Calculated properties

## α-cristobalite SiO2(101) with 4.9 single silanols per nm², surface O atom (bonded to Si, and to Hf of the adsorbate; level with the adsorbate-free surface's top heavy atom; one of 2 alike) beside the adsorbed product of the step O-H* + O-Hf(NEtMe)3* → (O)2Hf(NEtMe)2* + HNEtMe (earlier: Hf(NEtMe)4 binds at O-H and loses NEtMe as HNEtMe), coverage 0.61 per nm²
r2SCAN on r2SCAN+rVV10 geometries results
remark: the product may have lower forms
ground-state QTAIM charge of O: -1.46 e
O Bader charge (core-hole state, incl. hole charge): -0.83 e
spread of initial-state O 1s binding-energy shifts over like sites (maximum minus minimum): 0.12 eV

## hydroxylated monoclinic HfO2 (-111) facet with 2.3 terminal OH and 2.3 μ-OH groups per nm², surface O atom (bonded to 3 Hf, and to Hf of the adsorbate; 1.2 Å below the adsorbate-free surface's top heavy atom) beside the adsorbed product of the step O-H* + Hf(OtBu)4 → O-Hf(OtBu)3* + tBuOH, coverage 0.76 per nm²
r2SCAN on r2SCAN+rVV10 geometries results
remark: the product may have lower forms
ground-state QTAIM charge of O: -1.36 e
O Bader charge (core-hole state, incl. hole charge): -0.83 e

## hydroxylated α-Al2O3(0001) (15.3 bridging OH/nm²), O atom (in Cl3MoO; bonded to Mo) of the adsorbed product of the step O-H* + MoOCl4 → O-MoOCl3* + HCl, coverage 0.73 per nm²
r2SCAN on r2SCAN+rVV10 geometries results
remark: the product may have lower forms; less sure, as electrons probably drifted into a level that the hole pulls down
O Bader charge (core-hole state, incl. hole charge): -0.50 e
ΔN_Bader of the adsorbate (core-hole state minus ground state, overestimates charge transfer): 0.37